Crystal	Symmetry	Case	Theory	Total magnetic moment per atom [μB per atom]
Mn2Fe3	Fmmm	external pressure of 12 GPa	mBEEF	1.71
Li2MnSnSe4	I-4	+1.5% biaxial strain in the (001) plane	HSE06	0.00
PtPd3Mn4	I4/mmm	-1.2% uniaxial strain along [100]	r2SCAN	0.00
MnGaO3	P6_3/mmc	-	PBEsol+SOC	0.80